{"formula": "F₁₆MgNiSb₂", "sg": "P1̄", "xc": "r²SCAN+rVV10", "mass density [g/cm^3]": 4.00, "signed distance to the hull of all other phases (positive above) [meV atom⁻¹]": 25, "cohesive energy E_c [eV atom⁻¹]": 3.80}
{"formula": "silver copper sulfide", "sg": "Cmcm", "case": "(1 3 0)-oriented surface", "xc": "r2SCAN meta-GGA", "remark": "on (130), nearest to Ag and S", "energy barrier for dissociating gaseous H₂ on the surface (r²SCAN) [eV]": 1.40, "E_TS for H₂ dissociation in r2SCAN [eV]": 1.40}